Calculated properties

As1 Ba1 Cu1 (P-6m2) by DFT (r2SCAN) -> a-axis lattice constant 4.312 angstrom, lattice parameter c 4.660 angstrom, calculated density 6.102 g/cm3, average nearest-neighbor distance ⟨dNN⟩ 2.796 angstrom, mean bond length at the Ba site for 12-fold coordination 3.410 angstrom
Ba1 Cu2 O3 (Cmmm), neutral Cu(i), 36-atom cell by SOGGA11 -> DOS near EF (about ±0.4 eV) 0.321 states/eV per atom
Cu1 Ge1 Hg1 Na1 S4 (C2) by DFT (r2SCAN) -> formation energy referenced to the I-42m phases of Na2HgGeS4 and Cu2HgGeS4 16.71 meV/atom
Co1 Fe1 Pt2 (I4/mmm), neutral B(i), 32-atom cell, from the pure elements by DFT (r2SCAN) -> formation energy 0.86 eV
Ga2 Hf1 Ti2 (P4/mbm), (100) surface plane, 14.4 Å film by WC (remark: doubtful: it includes the strain energy of another functional's geometry) -> surface formation energy 2.21 J m-2
P2 S6 Th1 (P4_2/m), (101) surface plane, 11.3 Å film by TM -> valence band maximum below the vacuum level 6.41 eV
As1 Rh1 S1 (Pca2_1), Ru(Rh), 1 in 8 by hybrid DFT (HSE06) -> calculated widest band gap in the vicinity of the Fermi level 1.766 eV, calculated ε(lowest unoccupied) − ε(highest occupied) 0.000 eV; vs observed: undoped As1 Rh1 S1 (phase not stated): band gap = 1.2 eV
As1 Ga2 In1 Sb2 (P3m1), neutral As(Sb) (next to 4 Ga), 24-atom cell, from the pure elements by DFT (PBEsol) -> formation energy -0.20 eV
Ti3NbGe5Si3 (P2) by rSCAN -> DOS near EF (about ±0.4 eV) 0.297 states/eV per atom
Mo1 W2 (Cmcm), (001) surface plane, 6.7 Å film by LDA (VWN) (remark: doubtful) -> DOS near EF (about ±0.2 eV) 0.904 states/eV per atom
Nb4 Pt1 (C2/m), (100) surface plane, 13.2 Å film by SOGGA -> DOS near EF (about ±0.2 eV) 1.069 states/eV per atom
C8 Si7 Ti1 (Cm), N(C) (site 6 of 8), 1 in 16 by DFT (r2SCAN) (remark: doubtful: the moment doesn't fit the electron count, so bands are partly filled on this k-mesh) -> total magnetization of the cell 0.817 μB, largest atomic spin magnetic moment 0.255 μB